formula & space group & case & method & result & measured \\
\hline
Li$_3$GeS$_2$ & P$\bar{3}$m1 & - & r²SCAN & density ρ 2.45 g cm⁻³; E$_{hull}$ (compound itself excluded from the hull) 29 meV/atom; cohesive energy (E$_{coh}$) 3.59 eV atom⁻¹ & - \\
BaMg$_2$Sb$_2$ & P$\bar{3}$m1 & - & SCAN & density ρ 4.41 g cm⁻³ & density 4.47 g/cm³ (Al2CaSi2 type, X-ray density) \\
Ti$_2$BC & C2/m & - & r²SCAN & density ρ 4.58 g cm⁻³; E$_{hull}$ (compound itself excluded from the hull) 21 meV/atom; cohesive energy (E$_{coh}$) 6.74 eV atom⁻¹; total DOS at the Fermi energy 0.25 per eV per atom & - \\
V$_{15}$WFe$_{32}$Al$_{16}$ & Im$\bar{3}$m & - & r²SCAN & density ρ 7.23 g cm⁻³; E$_{hull}$ (compound itself excluded from the hull) 10 meV/atom; cohesive energy (E$_{coh}$) 4.70 eV atom⁻¹; total DOS at the Fermi energy 0.09 per eV per atom & - \\
AuScTe3 & P2/m & - & r2SCAN+rVV10 & density ρ 7.06 g cm⁻³; E$_{hull}$ (compound itself excluded from the hull) 142 meV/atom; cohesive energy (E$_{coh}$) 3.72 eV atom⁻¹; total DOS at the Fermi energy 0.23 per eV per atom & - \\
CsFe$_3$Mo$_2$O$_{11}$ & P321 & - & r2SCAN+U & density ρ 4.06 g cm⁻³; E$_{hull}$ (compound itself excluded from the hull) 83 meV/atom & - \\
Pt2Cd2In3 & Cmc21 & - & r²SCAN & density ρ 9.98 g cm⁻³; E$_{hull}$ (compound itself excluded from the hull) 56 meV/atom; cohesive energy (E$_{coh}$) 3.38 eV atom⁻¹; total DOS at the Fermi energy 0.41 per eV per atom & - \\
Sb$_4$Se$_5$S & P2$_1$/m & - & r2SCAN+rVV10 & density ρ 5.54 g cm⁻³; E$_{hull}$ (compound itself excluded from the hull) 3 meV/atom; cohesive energy (E$_{coh}$) 3.07 eV atom⁻¹ & - \\
Sc$_2$VTe$_5$ & C2/m & - & r2SCAN+rVV10 & density ρ 5.68 g cm⁻³; E$_{hull}$ (compound itself excluded from the hull) 44 meV/atom; cohesive energy (E$_{coh}$) 4.30 eV atom⁻¹ & - \\
Mo$_3$S$_7$ & C2 & - & r2SCAN+rVV10 & density ρ 4.38 g cm⁻³; E$_{hull}$ (compound itself excluded from the hull) 13 meV/atom; cohesive energy (E$_{coh}$) 4.83 eV atom⁻¹ & - \\
PtAu$_2$O$_5$ & P$\bar{1}$ & - & r²SCAN & density ρ 9.00 g cm⁻³; E$_{hull}$ (compound itself excluded from the hull) 69 meV/atom; cohesive energy (E$_{coh}$) 3.60 eV atom⁻¹; total DOS at the Fermi energy 0.27 per eV per atom & - \\
MgInO$_2$ & Pnnm & - & r²SCAN & density ρ 4.81 g cm⁻³; E$_{hull}$ (compound itself excluded from the hull) 152 meV/atom; cohesive energy (E$_{coh}$) 4.56 eV atom⁻¹ & - \\
Mn$_2$NF & Pna2$_1$ & - & r²SCAN & density ρ 4.32 g cm⁻³; E$_{hull}$ (compound itself excluded from the hull) 226 meV/atom; cohesive energy (E$_{coh}$) 4.26 eV atom⁻¹ & - \\
TiMn$_2$Rh & F$\bar{4}$3m & - & r²SCAN & density ρ 7.42 g cm⁻³; E$_{hull}$ (compound itself excluded from the hull) 62 meV/atom; cohesive energy (E$_{coh}$) 4.54 eV atom⁻¹; total DOS at the Fermi energy 0.40 per eV per atom & - \\
Ni$_2$Ga$_2$O$_5$ & P$\bar{1}$ & - & r2SCAN+U & density ρ 6.20 g cm⁻³ & - \\
Hf$_2$P$_3$ & P6$_3$/mmc & without spin polarization & r2SCAN+rVV10 & density ρ 7.63 g cm⁻³; cohesive energy (E$_{coh}$) 5.81 eV atom⁻¹; total DOS at the Fermi energy 0.428 per eV per atom & - \\
BaMnSe$_2$ & Pnma & - & r²SCAN & density ρ 5.00 g cm⁻³; cohesive energy (E$_{coh}$) 4.26 eV atom⁻¹ & - \\
BiCoMn$_2$O$_6$ & P2$_1$/c & - & r2SCAN+U+rVV10 & density ρ 7.20 g cm⁻³; E$_{hull}$ (compound itself excluded from the hull) 36 meV/atom; total DOS at the Fermi energy 0.03 per eV per atom & - \\
FeCo$_2$Zn & Fm$\bar{3}$m & - & GGA-PBEsol & density ρ 9.00 g cm⁻³; E$_{hull}$ (compound itself excluded from the hull) 20 meV/atom; total DOS at the Fermi energy 0.76 per eV per atom & - \\
Sr3LaWN5 & P-1 & - & r²SCAN & density ρ 6.13 g cm⁻³; E$_{hull}$ (compound itself excluded from the hull) 77 meV/atom; cohesive energy (E$_{coh}$) 5.30 eV atom⁻¹ & - \\
TaFe$_2$As$_3$ & P$\bar{6}$m2 & - & r2SCAN+rVV10 & density ρ 8.70 g cm⁻³; cohesive energy (E$_{coh}$) 4.59 eV atom⁻¹; total DOS at the Fermi energy 0.54 per eV per atom & - \\
Y$_4$FeAs$_4$O & R$\bar{3}$m & - & r2SCAN+rVV10 & density ρ 6.19 g cm⁻³; E$_{hull}$ (compound itself excluded from the hull) 356 meV/atom; cohesive energy (E$_{coh}$) 5.28 eV atom⁻¹; total DOS at the Fermi energy 0.28 per eV per atom & - \\
Co$_2$HfSnO$_6$ & Pmn2$_1$ & - & r2SCAN+U+rVV10 & density ρ 7.09 g cm⁻³; E$_{hull}$ (compound itself excluded from the hull) 38 meV/atom & - \\
FeSe & I-4m2 & - & r²SCAN & density ρ 4.99 g cm⁻³; cohesive energy (E$_{coh}$) 3.88 eV atom⁻¹ & FeSe (P4/nmm): density 6.7 g/cm³ (300 K), cohesive energy 707 kJ/mol, or 3.66 eV per atom (heats of formation) \\